Crystal  Space group  Case  Method  Result
Ga2BP3  P3m1  -1.2% uniaxial strain along [0001]  r²SCAN  volume 17.2 Å³/atom
intermetallic Ca₂ZnSn  P4/mmm, No. 123  -  HSE12s  D(E) averaged from about 0.2 eV below to about 0.2 eV above EF 0.368 states/eV per atom; mean magnitude of the group velocity on the Fermi surface 7.448 10⁵ m/s
Zn₄Si (zinc silicide)  I4̄2m, No. 121  -  PET-OMat-S (machine-learned potential)  formation energy 0.24 eV atom⁻¹
HfVInC (hafnium vanadium indium carbide)  P3̄m1, No. 164  lattice parameters set to TiVInC values  GGA-PBEsol  ρph(300 K) in the ab plane 27.63 μΩ·cm; phonon contribution to the c-axis resistivity at 300 K 63.19 μΩ·cm; λ 0.242; electronic mean free path at T = 300 K 8.471 nm